First-principles data

When CoSi<sub>2</sub>(110) (Fm-3m)/NbSi<sub>2</sub>(10-10) (P6<sub>2</sub>22), fit 2 is calculated with r2SCAN+rVV10, the interfacial work of separation is 3.23 J/m^2, the shortest nearest-neighbour distance across the interface is 2.32 Å and the Φ(CoSi<sub>2</sub>) − Φ(NbSi<sub>2</sub>) is 1.37 eV.
When Tl<sub>2</sub>O(0001) (R-3m)/TiO<sub>2</sub>(100) (P4<sub>2</sub>/mnm) is calculated with r2SCAN+rVV10, the interfacial work of separation is 0.298 J/m^2, the shortest nearest-neighbour distance across the interface is 3.17 Å and the interfacial dipole is -0.687 eV.
When SnS2 on GaGeTe is calculated with HSE06 with r2SCAN's spin-orbit shift (remark: unreliable, as it has next to no gap), the calculated band gap of GaGeTe is 1.58 eV and the calculated band gap of SnS<sub>2</sub> is 2.46 eV.
When a film of Mo(111) (Im-3m) on B(10-11) (R-3m), fit 2 is calculated with r2SCAN+rVV10 with HSE06 band edges (remark: this method failed a lab check: a barrier's change between two metals on one substrate), the Φ<sub>Bn</sub> is 1.06 eV and the Φ<sub>Bp</sub> is 0.992 eV.
When R-3m NaHF2(01-12) on Fd-3m Si(111) is calculated with r2SCAN+rVV10 with HSE06 band edges, the hole barrier from NaHF<sub>2</sub> into Si is -5.84 eV and the electron barrier from Si into NaHF<sub>2</sub> is 2.46 eV.
We ran r2SCAN+rVV10 on Sn(100)/Hf-terminated SrHfO<sub>3</sub>(101) (remark: this method failed a lab check: a work of adhesion's change between two substrates) and found that its interfacial work of separation is 0.660 J/m^2, its W<sub>adh</sub> (upper limit 2 × metal surface energy) is 0.659 J/m^2 and its contact angle θ is 83.7 deg.
We ran DFT (r2SCAN) on Th<sub>2</sub>Al (space group I4/mcm, #140) and found that its modulus of rigidity is 28 GPa and its Young's modulus (Y) is 74 GPa.
When TaN(100) (Fm-3m)/In<sub>2</sub>O<sub>3</sub>(100) (Ia-3) is calculated with r2SCAN+rVV10, the shortest nearest-neighbour distance across the interface is 1.77 Å.
We ran r2SCAN+rVV10 with HSE06 band edges on R-3m YOF(0001) on I4/mmm Sr2ZnN2(001) and found that its hole barrier from YOF into Sr<sub>2</sub>ZnN<sub>2</sub> is -5.21 eV and its electron barrier from Sr<sub>2</sub>ZnN<sub>2</sub> into YOF is -0.167 eV.
When orthorhombic ZnSiN<sub>2</sub> (space group Pna2<sub>1</sub>, #33) is calculated with HSE06 with spin-orbit coupling where it matters, over all directions, the m<sub>e</sub>* is 0.36 m_0.
We ran r2SCAN+rVV10 on Al(110) (Fm-3m)/CoGa(110) (Pm-3m) and found that its interfacial work of separation is 3.29 J/m^2, its shortest nearest-neighbour distance across the interface is 2.43 Å and its Φ(Al) − Φ(CoGa) is -0.768 eV.
We ran r2SCAN+rVV10 on monolayer MoS2 on TiN(110) and found that its unrelaxed work of adhesion is 1.33 J/m^2, its vertical distance between the monolayer and the surface is 2.50 Å, its contact work function is 3.07 eV and its sheet-induced vacuum level shift is 1.48 eV.
When bilayer TaFe2Te3 is calculated with r2SCAN+rVV10, the normal stiffness K<sub>n</sub> is 54.1 GPa/nm, the shear stiffness K<sub>s</sub> is 15.3 GPa/nm and the interlayer gap between outermost atomic planes is 3.19 Å.
When single-layer GeSe contacted by Bi(01-12) is calculated with r2SCAN+rVV10, the unrelaxed work of adhesion is 0.442 J/m^2, the vertical distance between the monolayer and the surface is 3.23 Å, the contact work function is 4.16 eV and the sheet-induced vacuum level shift is 0.229 eV.
When Im-3m Li(110) on C2/c Cu6Sn5(100) is calculated with r2SCAN+rVV10, the interfacial work of separation is 1.88 J/m^2, the shortest nearest-neighbour distance across the interface is 2.55 Å and the Φ(Li) − Φ(Cu<sub>6</sub>Sn<sub>5</sub>) is -1.39 eV.
When Ba(110) on CaO(110) (rock salt structure) is calculated with r2SCAN+rVV10 with HSE06 band edges, the Φ<sub>Bn</sub> is 1.05 eV.